C8H7N3OS in P21/c, No. 14
functional: r2SCAN+rVV10
NN C–H separation: 1.08 Å
NN C–O separation: 1.23 Å
NN C–N separation: 1.31 Å
NN C–S separation: 1.75 Å

MgIn2O4 in Imma
functional: HSE
computed band-gap energy: 2.97 eV

RbYTe2 in P63/mmc
functional: r2SCAN+rVV10
average volume of rubidium atoms by Bader partitioning: 29.5 Å^3
average volume of yttrium atoms by Bader partitioning: 16.6 Å^3
average volume of tellurium atoms by Bader partitioning: 50.0 Å^3

Y4SnCSb in Cmcm, No. 63
functional: r²SCAN
compression modulus: 72 GPa

Pu2Cl5 in C2/c, No. 15
functional: r2SCAN+rVV10
electron density-of-states effective mass: 17 m_0
conduction band effective density of states N_c at 300 K: 1.8e+21 cm^-3
separation between the lowest conduction band and the next one of the same spin: 0.00 eV
separation between the spin-up and spin-down conduction band minima: 1.96 eV
m_h: 44 m_0
m_h* (DOS): 14 m_0

Ni2Rh in P21/m, No. 11
functional: r²SCAN
site-projected magnetic moment of Rh: 0.74 Bohr magnetons

Ra2YbNbO6 in Fm-3m, No. 225
functional: r²SCAN
electron effective mass m*: 14.00 m_0

Mn2Ti3Sn(PO4)6 in R3, No. 146
functional: r2SCAN+U
Mn 3d orbital occupancy per atom: 5.1
manganese 3d band centre (filled states only, valence band top at zero): -4.17 eV
Ti 3d orbital occupancy per atom: 2.0
titanium 3d band centre (filled states only, valence band top at zero): -4.62 eV
Sn 5s orbital occupancy per atom: 0.6
tin 5s band centre (filled states only, valence band top at zero): -11.11 eV

TlCuPuSeS2 in P21/m, No. 11
functional: r2SCAN+rVV10
saturation magnetic polarisation J_s: 0.32 T
spin polarization at the Fermi level: 66 %

CuPd4Se8 in F-43m, No. 216
functional: r²SCAN
Cu 3d PDOS at E_F (states/eV/Cu atom): 0.090
Pd 4d PDOS at E_F (states/eV/Pd atom): 0.38
Se 4p PDOS at E_F (states/eV/Se atom): 0.38

Sr3TaO6 in C2/m, No. 12
functional: HSE
computed band-gap energy: 0.00 eV

Ti2CoNi in P4/mmm, No. 123
functional: r²SCAN
EFG V_zz (Ti): -0.50 ×10²¹ V/m²
Ti quadrupolar asymmetry parameter η_Q: 0.28
size of the Ti NMR quadrupolar coupling C_Q: 3.00 MHz
Ti NQR frequency ν_NQR (highest line): 0.638 MHz
EFG V_zz (Co): -1.31 ×10²¹ V/m²
Co quadrupolar asymmetry parameter η_Q: 0.52

BaSc(PO4)2 in P-3m1
functional: r²SCAN
volume scaling exponent of the magnetic moment: 0.15
bulk modulus B: 68.8 GPa

WFeNi2 in I4/mmm
functional: r²SCAN
density of states at the Fermi level: 0.67 per eV per atom

La3Al4 in Immm, No. 71
functional: r²SCAN
La 5d orbital occupancy per atom: 2.1
occupied La 5d band center relative to the Fermi level: -1.29 eV
La 4f orbital occupancy per atom: 0.1
occupied La 4f band center relative to the Fermi level: -1.04 eV
Al 3p orbital occupancy per atom: 2.2
occupied Al 3p band center relative to the Fermi level: -1.66 eV

CaCuSb2 in P4/nmm, No. 129
functional: r²SCAN
density of states at the Fermi level: 0.40 per eV per atom

cerium sulfide iodide (CeSI) in Pbca, No. 61
functional: r2SCAN+rVV10
Ce 5d orbital occupancy per atom: 1.7
Ce 4f orbital occupancy per atom: 1.2
cerium 4f band centre (filled states only, valence band top at zero): -0.31 eV
S 3p orbital occupancy per atom: 4.6
sulfur 3p band centre (filled states only, valence band top at zero): -2.91 eV
I 5p orbital occupancy per atom: 5.3

Y2RhAgGa4 in Amm2
functional: r²SCAN
Y 4d PDOS at E_F (states/eV/Y atom): 0.65
Rh 4d PDOS at E_F (states/eV/Rh atom): 0.45
Ag 4d PDOS at E_F (states/eV/Ag atom): 0.062
Ga 4s PDOS at E_F (states/eV/Ga atom): 0.027
Ga 4p PDOS at E_F (states/eV/Ga atom): 0.27

Sr2Rh4GaSn3 in P-4m2, No. 115
functional: r²SCAN
size of the Ga NMR quadrupolar coupling C_Q: 1.55 MHz
Ga NQR frequency ν_NQR (highest line): 0.773 MHz

BaPb2As2 in R-3m, No. 166
functional: r2SCAN+rVV10
Ba 5d PDOS at E_F (states/eV/Ba atom): 0.001
Pb 6s PDOS at E_F (states/eV/Pb atom): 0.001
Pb 6p PDOS at E_F (states/eV/Pb atom): 0.002
As 4s PDOS at E_F (states/eV/As atom): 0.00
As 4p PDOS at E_F (states/eV/As atom): 0.005

InCrBr2F in P4/mmm, No. 123
functional: r2SCAN+U+rVV10
volume per atom: 23.3 Å^3/atom

K2YbBe2F8 in R-3m, No. 166
functional: r²SCAN
E_hull: 22 meV/atom
cohesive energy of the solid: 4.93 eV/atom
density ρ: 4.23 g/cm^3
spin-orbit-corrected formation energy per atom: -3.511 eV/atom

CdGa2Po4 in I-4, No. 82
functional: r2SCAN+rVV10
total DOS at the Fermi energy calculated with SOC: 0.002 per eV per atom

MnAs4S7 in C2/m
functional: r2SCAN+rVV10
b-axis hole effective mass: 1.4 m_0
hole effective mass at 14° from [10−1]: 1.5 m_0
hole effective mass at 11° from [101]: 1.9 m_0